DFT results

compound, symmetry, case, functional, remark, result, measured
ScGa2AlN4, P-42m, "C substituting for N, 25% C", mBJ, -, calculated gap between the highest occupied and lowest unoccupied levels 1.722 eV, -
F6 K2 Pt1, No. 164, "O_F defect, 5.56% O doping", DFT (PBE), -, net spin magnetisation per cell 1 Bohr magnetons; maximum spin magnetic moment on a single atom 0.690 Bohr magnetons, -
N5 Nb1 Ti3 Zr1, No. 107, -, DFT-LDA, -, DOS within ~0.4 eV of E_F 0.414 states/eV per atom, -
Cu1 O1, No. 216, -, r²SCAN+rVV10, -, DOS within ~0.4 eV of E_F 1.031 states/eV per atom, -
rhombohedral Sb(10-11) slab, -, t_film = 7.2 Å, DFT-LDA, -, DOS within ~0.2 eV of E_F 0.122 states/eV per atom, -
ordered Sn0.75Ge0.25S0.25Se1.75, No. 6, -, PBE0@PBE, "doubtful: the step to a band edge, which was taken from another method's bands, may not hold here", calculated E_g (direct) 1.438 eV, -
Co3S4, Fd-3m, -, DFT (PBE), -, unit-cell parameter a 9.293 Å, a = 9.416 Å (spinel)
rock-salt KCl, Fm-3m, "(110) surface, 11.0 Å film", PET-OMat-S+D3(BJ) (machine-learned potential), -, surface energy 0.4 J m⁻², KCl (Fm-3m): surface energy = 0.11 J/m² (298 K)